Simulation summary

Crystal & Space group & Case & Method & Result \\
\hline
Cd2AsI & I-42d, #122 & temperature: 300 & Boltzmann equation in PET-MAD, on a structure that the potential relaxed and DFT didn't & avg. phonon linewidth/frequency (300 K, BTE, ML potential) 8.23 % \\
gold indium sulfide AuIn5S8 & F-43m, #216 & temperature: 300 & Boltzmann equation in PET-MAD, on a structure that the potential relaxed and DFT didn't & avg. phonon linewidth/frequency (300 K, BTE, ML potential) 9.67 % \\
Rb2Si2Te2S3 & P213, #198 & temperature: 300 & Boltzmann equation in PET-MAD, on a structure that the potential relaxed and DFT didn't & avg. phonon linewidth/frequency (300 K, BTE, ML potential) 13.84 % \\
Na2Cd3TiO6 & Fddd & temperature: 300 & Boltzmann equation in PET-MAD, on a structure that the potential relaxed and DFT didn't & avg. phonon linewidth/frequency (300 K, BTE, ML potential) 13.26 % \\
cesium selenate & Pnma, #62 & temperature: 300 & Boltzmann equation in PET-MAD, on a structure that the potential relaxed and DFT didn't & avg. phonon linewidth/frequency (300 K, BTE, ML potential) 17.10 % \\
NiPb2TeO6 & R3, #146 & temperature: 300 & Boltzmann equation in PET-OMat, on a structure that the potential relaxed and DFT didn't & avg. phonon linewidth/frequency (300 K, BTE, ML potential) 15.44 % \\
silver bismuth selenide & Fd-3m, #227 & temperature: 300 & Boltzmann equation in PET-MAD, on a structure that the potential relaxed and DFT didn't & avg. phonon linewidth/frequency (300 K, BTE, ML potential) 20.49 % \\
Cu2MoO4 & R-3 & temperature: 300 & Boltzmann equation in PET-MAD, on a structure that the potential relaxed and DFT didn't & avg. phonon linewidth/frequency (300 K, BTE, ML potential) 23.40 % \\
germylsodium & Pnma, #62 & temperature: 300 & Boltzmann equation in PET-MAD, on a structure that the potential relaxed and DFT didn't & avg. phonon linewidth/frequency (300 K, BTE, ML potential) 20.20 % \\
copper uranium oxide Cu3UO6 & Pa-3, #205 & temperature: 300 & Boltzmann equation in PET-OMat, on a structure that the potential relaxed and DFT didn't & avg. phonon linewidth/frequency (300 K, BTE, ML potential) 38.52 % \\
PbNa6Br2Cl6 & Fm-3m, #225 & temperature: 300 & Boltzmann equation in PET-MAD, on a structure that the potential relaxed and DFT didn't & avg. phonon linewidth/frequency (300 K, BTE, ML potential) 10.52 % \\
Sr4Si4C3 & P21, #4 & temperature: 300 & Boltzmann equation in PET-MAD, on a structure that the potential relaxed and DFT didn't & avg. phonon linewidth/frequency (300 K, BTE, ML potential) 4.36 %; off-diagonal fraction κ_OD/κ_L at 300 K (phonon Boltzmann transport, MLFF) 29.81 %; four-phonon scattering fraction for heat-carrying phonons at 300 K (BTE, MLIP) 13.4 %; phonon mean-free-path at a normalised accumulated thermal conductivity of 0.5 at 300 K (Peierls–Boltzmann equation, ML interatomic potential) 9.0 nm \\
HgMgAg2Cs2Te4 & P42/mcm, #132 & temperature: 300 & Boltzmann equation in PET-MAD, on a structure that the potential relaxed and DFT didn't & avg. phonon linewidth/frequency (300 K, BTE, ML potential) 13.99 % \\
MgPo & P63/mmc & temperature: 300 & Boltzmann equation in PET-MAD, on a structure that the potential relaxed and DFT didn't & avg. phonon linewidth/frequency (300 K, BTE, ML potential) 9.96 % \\
cesium sodium titanium oxide Cs4Na2Ti2O7 & P21/c, #14 & temperature: 300 & Boltzmann equation in PET-MAD, on a structure that the potential relaxed and DFT didn't & avg. phonon linewidth/frequency (300 K, BTE, ML potential) 8.25 % \\
Ag2Co2In(PO4)3 & C2/c & temperature: 300 & Boltzmann equation in PET-OMat, on a structure that the potential relaxed and DFT didn't & avg. phonon linewidth/frequency (300 K, BTE, ML potential) 3.71 %; off-diagonal fraction κ_OD/κ_L at 300 K (phonon Boltzmann transport, MLFF) 40.47 %; four-phonon scattering fraction for heat-carrying phonons at 300 K (BTE, MLIP) 12.1 %; phonon mean-free-path at a normalised accumulated thermal conductivity of 0.5 at 300 K (Peierls–Boltzmann equation, ML interatomic potential) 2.9 nm \\
silver telluride Ag2Te5 & C2, #5 & temperature: 300 & Boltzmann equation in PET-MAD, on a structure that the potential relaxed and DFT didn't & avg. phonon linewidth/frequency (300 K, BTE, ML potential) 16.68 % \\
silver gold gallium telluride AgAuGa2Te4 & I-4, #82 & temperature: 300 & Boltzmann equation in PET-MAD, on a structure that the potential relaxed and DFT didn't & avg. phonon linewidth/frequency (300 K, BTE, ML potential) 13.72 % \\
cesium platinum selenide Cs2PtSe16 & P-4b2, #117 & temperature: 300 & Boltzmann equation in PET-MAD, on a structure that the potential relaxed and DFT didn't & avg. phonon linewidth/frequency (300 K, BTE, ML potential) 9.09 % \\
CdCs2GeTe2Se2 & C2/c, #15 & temperature: 300 & Boltzmann equation in PET-MAD, on a structure that the potential relaxed and DFT didn't & avg. phonon linewidth/frequency (300 K, BTE, ML potential) 9.66 % \\
molybdenum monocarbide & I41md, #109 & temperature: 300 & Boltzmann equation in PET-MAD, on a structure that the potential relaxed and DFT didn't & avg. phonon linewidth/frequency (300 K, BTE, ML potential) 0.40 %; off-diagonal fraction κ_OD/κ_L at 300 K (phonon Boltzmann transport, MLFF) 0.00 %; four-phonon scattering fraction for heat-carrying phonons at 300 K (BTE, MLIP) 9.0 %; phonon mean-free-path at a normalised accumulated thermal conductivity of 0.5 at 300 K (Peierls–Boltzmann equation, ML interatomic potential) 132.0 nm \\
cesium manganese gallium fluoride CsMnGaF7 & C2, #5 & temperature: 300 & Boltzmann equation in PET-OMat, on a structure that the potential relaxed and DFT didn't & avg. phonon linewidth/frequency (300 K, BTE, ML potential) 5.43 %; off-diagonal fraction κ_OD/κ_L at 300 K (phonon Boltzmann transport, MLFF) 57.06 %; four-phonon scattering fraction for heat-carrying phonons at 300 K (BTE, MLIP) 14.9 %; phonon mean-free-path at a normalised accumulated thermal conductivity of 0.5 at 300 K (Peierls–Boltzmann equation, ML interatomic potential) 1.4 nm \\
thallium manganese oxide Tl3MnO4 & P63, #173 & temperature: 300 & Boltzmann equation in PET-OMat, on a structure that the potential relaxed and DFT didn't & avg. phonon linewidth/frequency (300 K, BTE, ML potential) 9.05 % \\
thallium aluminum oxide Tl5AlO4 & P21/c, #14 & temperature: 300 & Boltzmann equation in PET-MAD, on a structure that the potential relaxed and DFT didn't & avg. phonon linewidth/frequency (300 K, BTE, ML potential) 14.86 % \\
CsRbZnSnTe4 & C2/c & temperature: 300 & Boltzmann equation in PET-MAD, on a structure that the potential relaxed and DFT didn't & avg. phonon linewidth/frequency (300 K, BTE, ML potential) 10.33 % \\
Hf2InLi2N4F & R-3m, #166 & temperature: 300 & Boltzmann equation in PET-OMAD, on a structure that the potential relaxed and DFT didn't & avg. phonon linewidth/frequency (300 K, BTE, ML potential) 26.77 % \\
Li2VO2F & P-3m1 & temperature: 300 & Boltzmann equation in PET-OMat, on a structure that the potential relaxed and DFT didn't & avg. phonon linewidth/frequency (300 K, BTE, ML potential) 8.21 % \\
Cs2AuBi intermetallic & Cmcm, #63 & temperature: 300 & Boltzmann equation in PET-MAD, on a structure that the potential relaxed and DFT didn't & avg. phonon linewidth/frequency (300 K, BTE, ML potential) 5.94 % \\
Li2HgS2 & P-4m2 & temperature: 300 & Boltzmann equation in PET-MAD, on a structure that the potential relaxed and DFT didn't & avg. phonon linewidth/frequency (300 K, BTE, ML potential) 10.34 % \\
V4MnZnK4O14 & P-4, #81 & temperature: 300 & Boltzmann equation in PET-OMat, on a structure that the potential relaxed and DFT didn't & avg. phonon linewidth/frequency (300 K, BTE, ML potential) 9.76 % \\
thallium magnesium telluride Tl2Mg3Te4 & Pnma, #62 & temperature: 300 & Boltzmann equation in PET-MAD, on a structure that the potential relaxed and DFT didn't & avg. phonon linewidth/frequency (300 K, BTE, ML potential) 22.04 % \\
copper palladium oxide CuPd3O4 & Pmna, #53 & temperature: 300 & Boltzmann equation in PET-OMat, on a structure that the potential relaxed and DFT didn't & avg. phonon linewidth/frequency (300 K, BTE, ML potential) 0.72 %; off-diagonal fraction κ_OD/κ_L at 300 K (phonon Boltzmann transport, MLFF) 0.91 %; four-phonon scattering fraction for heat-carrying phonons at 300 K (BTE, MLIP) 8.2 %; phonon mean-free-path at a normalised accumulated thermal conductivity of 0.5 at 300 K (Peierls–Boltzmann equation, ML interatomic potential) 115.1 nm \\